Simulation summary

When tetragonal Sr2MgAu [P4/mmm] is calculated with r2SCAN+SOC (remark: doubtful), the mean magnitude of the group velocity on the Fermi surface is 4.192 10⁵ m/s. We ran v2-sregTM on tetragonal Ti2MoNi [P4/mmm] (remark: doubtful) and found that its mean magnitude of the group velocity on the Fermi surface is 2.895 10⁵ m/s. We ran HISS on tetragonal CaY2Ru [P4/mmm] (remark: doubtful) and found that its mean magnitude of the group velocity on the Fermi surface is 4.625 10⁵ m/s. We ran r2SCAN+D4 on rhombohedral LuLaO2 [R-3m] (remark: doubtful) and found that its mean magnitude of the group velocity on the Fermi surface is 4.764 10⁵ m/s. We ran HSE06 on L12 Pd3Cu (remark: doubtful) and found that its mean magnitude of the group velocity on the Fermi surface is 4.806 10⁵ m/s. When tetragonal Zr3Au [P4/mmm] is calculated with HISS+SOC (remark: doubtful), the mean magnitude of the group velocity on the Fermi surface is 3.176 10⁵ m/s. We ran SCAN+rVV10 on HfZr2Ag [P4/mmm] (remark: doubtful) and found that its mean magnitude of the group velocity on the Fermi surface is 2.593 10⁵ m/s. We ran AM05 on rhombohedral BaSrMgPd [R3m] (remark: doubtful) and found that its mean magnitude of the group velocity on the Fermi surface is 3.806 10⁵ m/s.